DFT results

Crystal; Symmetry; Case; Functional; Remark; Result
reaction Co(EtCp)2* → Co(cyclo[C(CHCH3)CHCHCHCH])(EtCp)* + H* on Al/Co-terminated CoAl(110); -; -; harmonic transition-state theory on RPBE//rev-vdW-DF2; -; "lg(k_rev/s⁻¹) at 300 °C, site-normalised, unit coverages 9.3; common logarithm of the reaction probability per molecule striking the surface from the gas at 300 °C -13.8"
gas-phase reaction Zn(nPr)2 → ZnH(nPr) + propene; -; -; r2SCAN-D4//PBE0-D3(BJ); not checked against measurements; enthalpy of activation, ΔH‡, at T = 298 K for one step 159.9 kJ/mol
C16 Al2Cu; -; tungsten replacing aluminum; RPBE; not checked against measurements; "lowest eigenvalue of the elastic dipole tensor (positive for lattice expansion) -4.1 eV; intermediate eigenvalue of the elastic dipole tensor (positive for lattice expansion) -2.0 eV; maximum eigenvalue of the elastic dipole tensor Pij (positive = expansive) -0.6 eV"
shorted capacitor of monoclinic (P21/c) ZrO2 (001) between Ti-ended TiN(111) electrodes; -; 8 cation planes thick, clamped to the polar phase's lattice, twofold axis a along the polar phase's long axis, rock-salt TiN strained to fit the film, abrupt single-domain model; r2SCAN+rVV10; the same calculation in HSE06 missed its lab check; "electron injection barrier (average of top and bottom contacts) 0.44 eV; hole barrier height averaged over both interfaces 3.81 eV"
ZrB2; P6/mmm; AlB2-type structure, in shear on (11-20) along [0001], other stresses relaxed; RPBE; -; shear force per unit deformed area at 21% shear strain 41.2 GPa
GaN(10-10) with all Ga on-top sites singly occupied by NH2 and all N on-top sites by H; -; "band of the antisymmetric Ga-N stretch of NH bonded to three Ga (mixed with the skeletal bend at NH bonded to three Ga; skeletal bend at Ga bonded to four N; 11 modes per cell), 1.0 nm² cell"; DFT-PBEsol; "not checked against measurements; less sure, as it couples to atoms that were held"; IR intensity per cell with the field normal to the surface 2.8 km/mol
bare NiAl(110); -; "F atom (bonded to Ta, and to Al of the surface; one of 2 alike) of intact adsorbed TaF5, coverage 1.08 per nm²"; RPBE ΔSCF on r2SCAN+rVV10 geometries; its lab check passed, but had no case like this; F 1s core-level binding energy relative to EF (calibrated against one experimental peak) 684.96 eV
the reaction MoOBr* → MoBr* + O* on Si-terminated Mo3Si(110); -; -; optB88-vdW//rev-vdW-DF2; the same calculation in rev-vdW-DF2 missed its lab check; forward barrier Ea,fwd, referenced to the adsorbed reactant 0.86 eV
gas-phase reaction Ru(dmbd)(CO)2 + Si(NH2)(OSiH3)3 → RuH(NHSi(OSiH3)3)(dmbd)(CO)2; -; "second reactant: a molecular model of an amino group on oxide; surface modeled: silicon oxynitride; dmbd: 2,3-dimethylbutadiene"; PBE0-D3(BJ)//ωB97X-D3(BJ); not checked against measurements; activation enthalpy at 298 K relative to the separated reactants on the singlet surface 57.0 kJ/mol
W(CO)6 adsorbed on fluorinated monoclinic HfO2(-111), with 18.3 F per nm²; -; coverage 0.76 per nm², intact; rev-vdW-DF2//r2SCAN+rVV10; "not checked against measurements; the surface is metastable, as it has a lower form; a bond of the surface opens"; Ead (negative values indicate attraction to the surface) -0.45 eV
fcc Ir Σ9[1-10](5 5 11)/(1 1 13) ATGB; -; -; DFT-r2SCAN; -; min. Ir-Ir interatomic distance, d_min 2.57 Å
hexagonal BN; -; interstitial tungsten; DFT-HSE06; "a lower state may be missing; this method missed its lab check on levels"; full width at half maximum of the emission band at 300 K for hole capture at charge 0 0.47 eV
perovskite SrTiO3 with 1 substitutional Zn_Ti and 1 V_O in 4 formula units; -; lowest arrangement found, stress-free, space group Cm, pseudocubic axes a ≤ b ≤ c; DFT (LDA); "not checked against measurements; the cell is polar, so this may be a frozen ferroelectric's response; omits the quantum motion that keeps real SrTiO3 non-polar; includes local shifts around the defects"; P_ion (formal charges) 17.7 μC/cm²
CH3O(ads) → CH3(ads) + O(ads) on the Pt(111) surface; -; -; r2SCAN+rVV10//rev-vdW-DF2; the same calculation in rev-vdW-DF2 missed its lab check; forward barrier Ea,fwd, referenced to the adsorbed reactant 1.49 eV
interstitial O in loosely packed, low-density amorphous InGaZnO4 (5.24 g/cm³); -; at a site where it rests at charge 0 as a peroxide ion, with O bonded to Ga at 1.94 Å, Ga at 1.97 Å, and O bonded to Zn at 1.97 Å, In at 2.34 Å, Fermi level at the conduction band minimum, against ½O2; DFT-HSE06; "a learned potential made the glass; not checked against measurements, and a related check on crystals missed; one site in one model"; E_f (q = 0) 0.95 eV
one added water molecule (whole or as two hydroxyls) in amorphous Ga-Zn oxide (Ga:Zn = 1:5); -; at a site beside a void where it rests at charge 0 as two hydroxyls, with O bonded to Ga at 1.83 Å, Zn at 1.89 Å, and O bonded to Zn at 1.97 Å, Zn at 2.07 Å, Fermi level at the conduction band minimum, against water vapour; HSE06 (relaxed in HSE06); "a learned potential made the glass; not checked against measurements, and a related check on crystals missed; without dispersion; one site in one model; includes a lasting rearrangement of the glass"; E_f (q = 0) -0.73 eV